First-principles data

Pb3STe2 (space group C2/m) by DFT (r2SCAN) → average volume per atom 31.9 Å^3/atom
ScZrSe (space group P4/nmm, tetragonal) by PET-OMat-S (machine-learned potential) → average volume per atom 21.9 Å^3/atom